Calculated properties

compound & case & method & remark & segregation energy from the film's middle (negative if favorable) [eV per Ge] \\
\hline
Pca2_1 ZrO2 (001) slab in vacuum (6 cation layers) & germanium substituted for zirconium in the surface cation layer on the positive polar side, 1 per 53 Å² (1×2) cell, each cell with 2 OH⁻ added on the positive side and 2 H⁺ on the negative, polar axis along c & r2SCAN on r2SCAN+rVV10 geometries & the same calculation in r2SCAN+rVV10 missed its lab check & -1.097 \\